| formula | system | theory | remark | result |
|---|---|---|---|---|
| a-InGaZnO₄ (cooling rate 3 K/ps) | O atom (bonded to 1 In and 2 Ga at 1.87 to 2.15 Å), quenched, defect-free, sample ID 3 | LAK on r²SCAN geometries | such values missed their lab check; a learned potential made the glass | quadrupole coupling C_Q of ¹⁷O 4.64 MHz |
| amorphous SiO2 with 4.1 OH per nm² | reaction [C8H10O2Si]H* + RuO4 → [C8H10O2Si]ORuO2(OH)* at a full inhibitor layer of trimethoxy(phenyl)silane (bound by SiPh(OMe)3 + H* → SiC8H11O2* + CH4O; 2.1 per nm²), less one molecule per cell,, 1.45 nm² cell | r²SCAN+rVV10 | not checked against measurements; a lower path may exist; one patch of a glass that a learned potential made; the reference layer relaxed to a lower form; the slab has a lower form | transition-state energy (relative to the separated reactants) 0.51 eV; activation barrier (from the adsorbed state) 1.11 eV |
| V_Ge near the interface of Si₀.₇₅Ge₀.₂₅ grown pseudomorphically on Si(001) | distance from interface 1 into Si₀.₇₅Ge₀.₂₅ = 0.7 Å, 4 bonds to Si | HSE06 | one site in one model; shallow levels aren't counted; the defect moves or rebonds away from this site; a nearby site is lower; a lower state of another sort isn't counted | stable charge with the Fermi level at the VBM of Si0.75Ge0.25 0.00 e; stable charge with the Fermi level at the CBM of Si0.75Ge0.25 -2 e |
| m-HfO₂ | nearest-neighbor N_O–Cuᵢ pair, energetically preferred configuration in each charge state | DD-r²SCAN | not checked against measurements | relaxation volume (charge 0) 8.3 Å³; slope of the formation energy with tensile biaxial strain in the (001) plane (charge 0) -136 meV/%; slope of the formation energy with tensile strain under uniaxial stress along [100] (charge 0) -59 meV/% |
| Ru(CH2CHCHCH) adsorbed on Ru(0001) precovered with 11.8 O per nm² | 1.02 nm² cell | r²SCAN+rVV10//rev-vdW-DF2 | the same calculation in rev-vdW-DF2 missed its lab check on clean surfaces; it binds differently on the clean surface | change in adsorption energy from the clean surface (positive if weaker) 1.53 eV |